{"formula": "Pt5Au", "sg": "P4/mmm", "xc": "PBEsol", "phonon contribution to the basal-plane electrical resistivity at 300 K [micro-ohm cm]": 11.32, "phonon contribution to the c-axis resistivity at 300 K [micro-ohm cm]": 14.99, "electron-phonon coupling constant λ": 0.458, "electronic mean free path at T = 300 K [nm]": 6.609}
{"formula": "Sc3MgO", "sg": "Pm-3m", "case": "cell parameters taken from Sc3ZnO", "xc": "HSE06", "D(E) averaged from about 0.2 eV below to about 0.2 eV above E_F [states/eV per atom]": 0.380}
{"formula": "BaAgPSe3", "sg": "P21/m", "xc": "r2SCAN+SOC", "D(E) averaged from about 0.4 eV below to about 0.4 eV above E_F [states/eV per atom]": 0.123}
{"formula": "SrZrO3", "sg": "C2/m", "xc": "PBEsol", "remark": "without LO-TO splitting", "highest Γ-point phonon frequency [cm-1]": 647}
{"formula": "TiV2Co6Sn3", "sg": "Immm", "case": "at 8 gigapascals", "xc": "PBEsol", "D(E) averaged from about 0.4 eV below to about 0.4 eV above E_F [states/eV per atom]": 0.966, "spin polarization P close to the Fermi level [%]": 7.94, "largest atomic spin magnetic moment [μ_B]": 1.004}
{"formula": "Pd6Ag2B", "sg": "Fm-3m", "xc": "r²SCAN", "bulk resistivity at room temperature [micro-ohm cm]": 2.9}
{"formula": "WAg2Cu", "sg": "P4/mmm", "xc": "LDA", "mean atomic volume [Å3/atom]": 14.6}
{"formula": "GeBiTe3", "sg": "R-3", "case": "uniaxially strained by +4.5% along [1-100]", "xc": "rVV10", "ΔE vs. the undeformed cell [meV per atom]": 7.485, "uniaxial stress (+ tensile, − compressive) [GPa]": 1.526}
{"formula": "AuGaTe2", "sg": "I-42d", "case": "+1.2% uniaxial strain along [110]", "xc": "MACE-MPA-0 (machine-learned potential)", "remark": "without LO-TO splitting", "highest Γ-point phonon frequency [cm-1]": 180}
{"formula": "Al2SSe2", "sg": "I41md", "xc": "HSE06+D3(BJ)", "calculated bandgap energy [eV]": 3.54}
{"formula": "I8BrCl3", "sg": "P1", "case": "-0.75% biaxial strain parallel to (100)", "xc": "r2SCAN+D3(BJ)", "calculated bandgap energy [eV]": 1.64}
{"formula": "ordered Cd0.5Zn0.5S", "sg": "R3m", "case": "[0001] axis strained by -2.4%, remaining dimensions unchanged", "xc": "r2SCAN0", "calculated smallest direct gap [eV]": 3.521}
{"formula": "NbV3Ni8", "sg": "Immm", "case": "+0.5% biaxial strain in the (001) plane", "xc": "LDA", "calculated bandgap energy [eV]": 0.00}
{"formula": "2H-ScCuO2", "sg": "P63/mmc", "case": "+1% uniaxial strain along [0001]", "xc": "r²SCAN", "lowest q = 0 optical phonon frequency ν_opt (minus sign if imaginary) [cm-1]": 56.82, "relative permittivity ε_r (electronic contribution, averaged over directions)": 5.498, "long-wavelength refractive index n_∞ averaged over polarisation directions": 2.345, "optical birefringence (extraordinary minus ordinary)": -0.181}
{"formula": "MgCdCa2O4", "sg": "R3m", "xc": "PBEsol", "mean atomic volume [Å3/atom]": 15.7}
{"formula": "InGaAl2Sb4", "sg": "Amm2", "xc": "PET-OMAD-S (machine-learned potential)", "ΔH_f [eV/atom]": -0.10}